According to GAM, L12-ordered CoPt₃ has a DOS within ~0.2 eV of E_F of 1.397 states/eV per atom, a ⟨v_F⟩ of 2.874 10⁵ m/s, an electron spin polarization in an energy window around E_F of -59.50 % and a max. atomic spin moment m_s of 2.177 Bohr magnetons. In experiments on CoPt3 (Pm-3m), the ordered moment is 1.64 μB (Cu3Au type, for Co, atomically ordered).
At the r2SCAN+SOC level, monoclinic Pd₅Sn (C2) (keeping the Ag₅Sn lattice) shows a DOS within ~0.2 eV of E_F of 0.705 states/eV per atom.
At the r²SCAN level, rhombohedral YC (R3̄m) (keeping the YB lattice) shows a DOS within ~0.2 eV of E_F of 0.480 states/eV per atom, a ⟨v_F⟩ of 4.379 10⁵ m/s, a direction-averaged Drude plasma frequency of 4.623 eV, a free-carrier plasma energy in the ab plane of 5.516 eV, an intraband plasma energy for polarisation parallel to the c axis of 1.808 eV and an orientationally averaged ρλ figure of merit of 13.18 10⁻¹⁶ Ω m².
According to r2SCAN+SOC, TiRe (Pm-3m) has a DOS within ~0.2 eV of E_F of 0.760 states/eV per atom, a ⟨v_F⟩ of 5.862 10⁵ m/s, a direction-averaged Drude plasma frequency of 7.378 eV and an orientationally averaged ρλ figure of merit of 6.709 10⁻¹⁶ Ω m².
At the HISS level, trigonal ZnSnSe (P3m1) shows a DOS within ~0.2 eV of E_F of 0.298 states/eV per atom and a ⟨v_F⟩ of 9.214 10⁵ m/s.
At the LDA level, tetragonal Sr₂Au (I4/mcm) shows a DOS within ~0.2 eV of E_F of 0.851 states/eV per atom.
At the r²SCAN level, BaCaAu2Ag2 (P-3m1) shows a DOS within ~0.2 eV of E_F of 0.334 states/eV per atom, a direction-averaged Drude plasma frequency of 4.221 eV, a free-carrier plasma energy in the ab plane of 4.715 eV, an orientationally averaged ρλ figure of merit of 21.72 10⁻¹⁶ Ω m² and a product of resistivity and electron mean free path in the ab plane of 17.70 10⁻¹⁶ Ω m².
According to vdW-DF-cx, Nb4Ir (I4/m) has a DOS within ~0.2 eV of E_F of 0.645 states/eV per atom.
According to HSE, trigonal Zr₂TaSiC₄ (P3m1) (+3% (112̄0) biaxial strain) has a DOS within ~0.2 eV of E_F of 0.349 states/eV per atom, an energy relative to the unstrained structure of 23.96 meV/atom and an average in-plane normal stress (+ tensile, − compressive) of 9.080 GPa.
At the HISS level, tetragonal MnFeZn₄ (P4/mmm) (+0.8% axial strain in the [100] direction) shows a DOS within ~0.2 eV of E_F of 0.213 states/eV per atom, an electron spin polarization in an energy window around E_F of -12.49 %, a max. atomic spin moment m_s of 4.345 Bohr magnetons, an energy relative to the unstrained structure of 0.553 meV/atom and a uniaxial stress (tension positive) of 1.292 GPa.
According to BLYP, rhombohedral V₂PdN (R3m) has a DOS within ~0.2 eV of E_F of 0.786 states/eV per atom and a ⟨v_F⟩ of 2.743 10⁵ m/s.
According to GGA-PBEsol, tetragonal Ba₂PtCuN (P4/mmm) has a DOS within ~0.2 eV of E_F of 0.394 states/eV per atom, a G_VRH of 30.75 GPa, an E_Hill of 79.49 GPa, a C11 of 96.86 GPa, a C12 of 22.83 GPa and a C13 of 33.29 GPa.
According to HISS, tetragonal Mg₂AuNi (P4/mmm) has a DOS within ~0.2 eV of E_F of 0.336 states/eV per atom and a ⟨v_F⟩ of 9.526 10⁵ m/s.
According to r²SCAN, cubic BaY₃Pd (Pm3̄m) has a DOS within ~0.2 eV of E_F of 1.323 states/eV per atom, a G_VRH of 21.02 GPa, an E_Hill of 54.24 GPa, a C11 of 73.81 GPa, a C12 of 27.79 GPa and a C44 of 19.79 GPa.
According to MS0, trigonal Pb₂SiGe₃ (P3m1) has a DOS within ~0.2 eV of E_F of 0.112 states/eV per atom.
According to GGA-PBEsol, monoclinic W₂Ta₂C₃ (C2/m) has a DOS within ~0.2 eV of E_F of 0.335 states/eV per atom, a G_VRH of 172.6 GPa, an E_Hill of 437.9 GPa, a Poisson's ratio (Hill) of 0.268, an aggregate compressional wave velocity V_P of 5.898 km/s and a polycrystalline shear wave velocity of 3.319 km/s.